{"formula": "amorphous SiO2 with 4.1 OH per nm²", "case": "reaction [C6H5O3P]H* + Ru(EtCp)2 → [C6H5O3P]Ru(EtCp)* + EtCpH (Ru(EtCp)2 = bis(ethylcyclopentadienyl)ruthenium) at a full inhibitor layer of phenylphosphonic acid (bound by PhPO3H2 + OH* → PC6H6O3* + H2O; 3.4 per nm²), less one molecule per cell,, 1.45 nm² cell", "xc": "optB88-vdW//r²SCAN+rVV10", "remark": "not checked against measurements; an unconfirmed saddle; one patch of a glass that a learned potential made; the slab has a lower form", "transition-state energy (relative to the separated reactants) [eV]": 1.21, "activation barrier (from the adsorbed state) [eV]": 2.36}
{"formula": "bare W(110)", "case": "reaction [C6H5N]H* + AlMe2(OiPr) → [C6H5N]AlMe(OiPr)* + CH4 (AlMe2(OiPr) = isopropoxodimethylaluminium) at a full inhibitor layer of aniline (bound by aniline → C6H6N* + ½ H2; 2.7 per nm²), 1.48 nm² cell", "xc": "optB88-vdW//r²SCAN+rVV10", "remark": "not checked against measurements", "transition-state energy (relative to the separated reactants) [eV]": 0.00, "activation barrier (from the adsorbed state) [eV]": 1.31, "reaction energy (from the separated reactants to the adsorbed products) [eV]": -1.50, "reaction energy (from the separated reactants to the separated products) [eV]": -1.25}
{"formula": "hydroxylated monoclinic ZrO2(-111), with 4.5 bridging OH per nm², carrying the product of O-H* + Ru(dmpd)2 → O-Ru(dmpd)* + Hdmpd", "case": "reaction Ru(dmpd)* + H2 → RuH(dmpd)* + H* (with that H on an atom that held the fragment), 1.33 nm² cell", "xc": "HSE06-D3(BJ)//r²SCAN+rVV10", "remark": "not checked against measurements; the precursor's own reaction is doubtful", "transition-state energy (relative to the separated reactants) [eV]": 0.35, "reaction energy (from the separated reactants to the adsorbed products) [eV]": -0.62}
{"formula": "clean Cu(111) surface", "case": "reaction HfCl4 → HfCl3* + Cl* at a full inhibitor layer of p-toluidine (bound by toluidine → C7H8N* + ½ H2; 4.0 per nm²), 1.48 nm² surface unit cell", "xc": "r²SCAN+rVV10", "remark": "not checked against measurements; the inhibitors move aside, over an unknown barrier; the top may be a constrained point on the way into the layer", "transition-state energy (relative to the separated reactants) [eV]": 0.69, "shift of the transition-state energy by the inhibitor (inhibited less uninhibited surface, each at its best site) [eV]": 1.80}
{"formula": "amorphous Si3N4 with 4.3 NH2 and 4.3 NH per nm²", "case": "reaction [C7H5O2]* + Hf(NMe2)4 → NMe2* + [C7H5O2]Hf(NMe2)3 (Hf(NMe2)4 = tetrakis(dimethylamido)hafnium) at a full inhibitor layer of benzoic acid (bound by PhCOOH + NH2* → C7H5O2* + NH3; 4.3 per nm²), less one molecule per cell,, 1.16 nm² cell", "xc": "optB88-vdW//r²SCAN+rVV10", "remark": "not checked against measurements; from a constrained structure, not a true saddle; its edge-sharing tetrahedra may be unusually reactive; one patch of a glass that a learned potential made; the slab has a lower form", "transition-state energy (relative to the separated reactants) [eV]": 3.49, "activation barrier (from the adsorbed state) [eV]": 4.49}
{"formula": "a-HfO2 (6.7 OH/nm²)", "case": "reaction O-H* + ZnEt2 → O-ZnEt* + C2H6 (ZnEt2 = diethylzinc) at a full inhibitor layer of butanethiol (bound by BuSH + OH* → C4H9S* + H2O; 3.3 per nm²), less one molecule per cell,, 1.19 nm² surface unit cell", "xc": "HSE06-D3(BJ)//r²SCAN+rVV10", "remark": "not checked against measurements; one patch of a glass that a learned potential made", "transition-state energy (relative to the separated reactants) [eV]": -0.18, "activation barrier (from the adsorbed state) [eV]": 0.60, "shift of the transition-state energy by the inhibitor (inhibited less uninhibited surface, each at its best site) [eV]": 0.27, "reaction energy (from the separated reactants to the adsorbed products) [eV]": -2.09, "reaction energy (from the separated reactants to the separated products) [eV]": -1.67}
{"formula": "a-Al2O3 (7.2 OH/nm²)", "case": "reaction [C8H17O3P]H* + MoO2Cl2 → [C8H17O3P]MoO2Cl* + HCl at a full inhibitor layer of octylphosphonic acid (bound by OctPO3H2 → OctPO3H2*; 4.5 per nm²), 1.11 nm² surface unit cell", "xc": "ωB97M-V//r²SCAN+rVV10", "remark": "not checked against measurements; from a constrained structure, not a true saddle; one patch of a glass that a learned potential made; the constraint may raise the top; the products lie above the transition state; the reference layer relaxed to a lower form; the slab has a lower form", "transition-state energy (relative to the separated reactants) [eV]": 0.62}
{"formula": "disordered RuO2 layer on Ru(0001), with 3.8 OH per nm² (a model of ruthenium's native oxide)", "case": "reaction O-H* + Hf(NMe2)4 → O-Hf(NMe2)3* + HNMe2 (Hf(NMe2)4 = tetrakis(dimethylamido)hafnium) at a full inhibitor layer of acetylacetone (enol) (bound by Hacac + OH* → C5H7O2* + H2O; 2.5 per nm²), 1.57 nm² surface unit cell", "xc": "r²SCAN+rVV10", "remark": "not checked against measurements; its electronic state is in doubt; one patch of a glass that a learned potential made", "transition-state energy (relative to the separated reactants) [eV]": -1.24, "activation barrier (from the adsorbed state) [eV]": 0.30, "shift of the transition-state energy by the inhibitor (inhibited less uninhibited surface, each at its best site) [eV]": 2.09, "reaction energy (from the separated reactants to the adsorbed products) [eV]": -1.34}
{"formula": "bare Ru(10-10)", "case": "reaction MoOCl4 → MoOCl3* + Cl*, 0.92 nm² cell", "xc": "RPBE//r²SCAN+rVV10", "remark": "r2SCAN+rVV10 missed its lab check on barriers; its electronic state is in doubt; other bonds change too; r2SCAN+rVV10's magnetism here may be an artefact", "transition-state energy (relative to the separated reactants) [eV]": -3.50}
{"formula": "bare TiN(100)", "case": "reaction Mo(CO)6 → Mo(CO)5* + CO* at a full inhibitor layer of butanethiol (bound by BuSH → C4H9S* + ½ H2; 5.6 per nm²), less one molecule per cell,, 1.78 nm² cell", "xc": "optB88-vdW//r²SCAN+rVV10", "remark": "not checked against measurements; a structure isn't fully relaxed; from a constrained structure, not a true saddle; the reference layer relaxed to a lower form", "transition-state energy (relative to the separated reactants) [eV]": 2.17, "activation barrier (from the adsorbed state) [eV]": 2.73, "shift of the transition-state energy by the inhibitor (inhibited less uninhibited surface, each at its best site) [eV]": 2.99}
{"formula": "clean Co(0001) surface", "case": "reaction Ru(EtCp)(dmpd) → Ru(EtCp)* + dmpd* (Ru(EtCp)(dmpd) = (2,4-dimethylpentadienyl)(ethylcyclopentadienyl)ruthenium), 0.84 nm² surface unit cell", "xc": "optB88-vdW//r²SCAN+rVV10", "remark": "r2SCAN+rVV10 missed its lab check on barriers; crowded by its periodic images", "transition-state energy (relative to the separated reactants) [eV]": -0.60}
{"formula": "amorphous WO3 with 4.1 OH per nm² (a model of tungsten's native oxide)", "case": "reaction O-H* + HfCl4 → O-HfCl3* + HCl at a full inhibitor layer of butylphosphonic acid (bound by BuPO3H2 + OH* → PC4H10O3* + H2O; 1.4 per nm²), 1.46 nm² cell", "xc": "r²SCAN+rVV10", "remark": "not checked against measurements; one patch of a glass that a learned potential made", "transition-state energy (relative to the separated reactants) [eV]": -0.45, "activation barrier (from the adsorbed state) [eV]": 0.76, "shift of the transition-state energy by the inhibitor (inhibited less uninhibited surface, each at its best site) [eV]": 0.38, "reaction energy (from the separated reactants to the adsorbed products) [eV]": -1.14, "reaction energy (from the separated reactants to the separated products) [eV]": -0.79}